Computed values

We ran RPBE//rev-vdW-DF2 on the reaction Ru(cymene)(tmm)* + O* → Ru(cymene)* + CH2C(CH2)CH2O* on Ru(0001) (cymene: p-cymene, tmm: trimethylenemethane) (remark: the path may rise further; only an estimate, as no saddle converged; the top lies below the separated reactants or products) and found that its activation barrier from the separately adsorbed reactants is -0.05 eV.
When the gas-phase dissociative ionization e⁻ + Bi(OtBu)3 → Bi(OtBu)2 + OtBu⁺ (rearranged) + 2 e⁻ is calculated with r²SCAN-D4//ωB97X-D3(BJ) (remark: not checked against measurements), the thermochemical threshold energy at 0 K is 8.63 eV.